DFT results

1. CsErS₂ in P6₃/mmc: PET-OMat-S (machine-learned potential) (remark: not the ground state) lowest Γ-point phonon frequency excluding acoustic modes (imaginary reported as negative) 32.95 cm-1
2. Ti₃Ir₂PdZnIn₂ in Amm2, lattice parameters set to Zr₃Ir₂PdZnIn₂ values: DFT (r2SCAN) calculated Eg 0.0 eV
3. InVF6 in Fm-3m: DFT (PBEsol) spin polarization near EF 100 %, maximum local spin moment 1.816 μB
4. Cu2HgSiSeTe3 in Cm, +3% biaxial strain in the (100) plane: HSE03 calculated Eg 0.4 eV